Relaxed structures from a DFT study of the aqueous oxidation of the Ge-Ge bond of Ge(OGeH3)3-GeH3 (a cluster model of germanium under its native oxide) by peracetic acid; 3 further explicit waters, multistep oxidation

They can include metastable forms and fragments. Learned potentials proposed many of the starting structures.

The reactants' complex (2 C, 5 Ge, 22 H and 9 O atoms, singlet), relaxed in B3LYP-D4 in a continuum of water:
38
pbc="F F F"
Ge 3.109 1.637 1.54
O 2.132 0.134 1.195
Ge 1.097 -0.118 -0.255
O -0.102 -1.314 0.33
Ge 0.004 -3.135 0.282
O 0.134 1.391 -0.368
Ge 0.065 2.629 -1.704
Ge 2.33 -0.787 -2.249
O -3.8 -0.192 0.636
O -3.083 0.101 -0.567
C -2.804 -1.001 -1.309
C -2.069 -0.615 -2.557
O -3.116 -2.124 -0.982
O 0.986 -0.859 3.534
O -1.746 -0.337 2.232
O -0.798 2.233 2.042
H 3.339 2.357 0.202
H 4.412 1.124 2.168
H 2.288 2.488 2.521
H -1.157 -3.592 1.171
H -0.156 -3.561 -1.185
H 1.378 -3.532 0.847
H 0.672 1.984 -2.958
H -1.425 2.957 -1.865
H 0.881 3.835 -1.213
H 3.017 -2.119 -1.914
H 1.339 -0.955 -3.408
H 3.365 0.305 -2.553
H -3.042 -0.247 1.316
H -2.547 -1.114 -3.412
H -2.051 0.47 -2.709
H -1.038 -0.989 -2.475
H -1.143 -0.731 1.55
H 1.393 -0.524 2.703
H -1.449 0.604 2.286
H 0.031 -0.784 3.367
H -0.421 1.987 1.16
H -0.023 2.394 2.601

The products' complex (2 C, 5 Ge, 22 H and 9 O atoms, singlet), relaxed in B3LYP-D4 in a continuum of water:
38
pbc="F F F"
Ge -1.611 3.361 2.003
O -1.252 2.435 0.469
Ge -0.052 1.179 0.19
O 1.599 1.799 0.261
Ge 2.125 3.538 0.013
O -0.344 0.531 -1.426
Ge -1.816 0.779 -2.487
Ge -1.655 -0.828 2.126
O -0.132 -0.112 1.393
O 0.923 -3.402 -0.532
C -0.359 -3.73 -0.432
C -1.336 -2.918 -1.237
O -0.689 -4.653 0.304
O 2.022 -1.831 1.672
O 3.373 -0.282 -0.232
O 1.535 -1.377 -1.99
H -0.528 2.997 3.028
H -3.011 2.907 2.44
H -1.57 4.838 1.591
H 3.653 3.439 0.033
H 1.553 4.35 1.184
H 1.565 3.994 -1.343
H -1.828 2.256 -2.905
H -1.556 -0.173 -3.66
H -3.049 0.391 -1.661
H -1.901 -0.056 3.43
H -1.293 -2.298 2.356
H -2.784 -0.629 1.106
H 0.814 -0.71 -1.886
H -2.345 -3.334 -1.145
H -1.327 -1.883 -0.867
H -1.029 -2.888 -2.293
H 1.742 -2.556 1.084
H 1.269 -1.198 1.621
H 3.058 -0.875 0.488
H 2.847 0.536 -0.083
H 2.278 -0.995 -1.458
H 1.108 -2.603 -1.151

An intermediate (2 C, 5 Ge, 22 H and 9 O atoms, singlet), relaxed in B3LYP-D4 in a continuum of water:
38
pbc="F F F"
Ge -1.921 2.599 0.834
O -0.6 1.497 0.221
Ge -0.182 -0.07 0.998
O 0.388 -1.186 -0.282
Ge 0.977 -2.892 -0.026
O 1.887 0.735 1.052
Ge 2.195 2.534 1.305
Ge 0.119 -0.424 3.39
O -2.016 -0.738 1.039
O -2.552 -0.791 -0.295
C -2.709 -2.045 -0.759
C -3.176 -2.02 -2.185
O -2.481 -3.042 -0.104
O 3.556 -0.085 -0.895
O 0.247 2.304 -2.231
O 1.42 -0.174 -2.594
H -1.425 4.005 0.47
H -2.031 2.385 2.351
H -3.217 2.228 0.098
H 0.491 -3.659 -1.262
H 0.369 -3.41 1.284
H 2.512 -2.818 0.042
H 3.615 2.622 1.887
H 2.084 3.23 -0.056
H 1.12 2.965 2.302
H 0.498 0.921 4.024
H 1.264 -1.435 3.549
H -1.177 -0.971 4.006
H 2.496 0.366 0.351
H -3.93 -2.806 -2.332
H -3.58 -1.04 -2.47
H -2.308 -2.249 -2.824
H 3.8 -1.013 -0.752
H 2.877 -0.113 -1.619
H -0.062 2.012 -1.336
H -0.564 2.409 -2.751
H 1.054 0.74 -2.615
H 0.96 -0.573 -1.816

A reactant or product on its own (5 Ge, 12 H and 4 O atoms, singlet), relaxed in B3LYP-D4 in a continuum of water:
21
pbc="F F F"
Ge 0.107 -0.187 -3.073
O -0.801 -0.566 -1.535
Ge -0.112 -0.713 0.084
O -0.877 -2.074 0.896
Ge -1.947 -1.991 2.376
O -0.401 0.762 1.016
Ge -1.062 2.34 0.383
O 1.622 -1.023 -0.034
Ge 2.957 0.185 0.275
H -1.006 0.191 -4.059
H 1.066 0.978 -2.783
H 0.857 -1.462 -3.49
H -3.113 -1.042 2.058
H -2.398 -3.445 2.562
H -1.088 -1.483 3.544
H -2.537 2.111 0.018
H -0.221 2.748 -0.836
H -0.891 3.298 1.569
H 3.092 0.338 1.798
H 2.567 1.506 -0.406
H 4.187 -0.473 -0.363
